Calculations on cubic Laves phase LaNi<sub>2</sub> (element: Ni) with r2SCAN, with a core hole yield a mean Ni 2p3/2 BE (with core hole) of 852.40 eV and a site-to-site spread in Ni 2p3/2 binding energy (max − min) of 0.00 eV.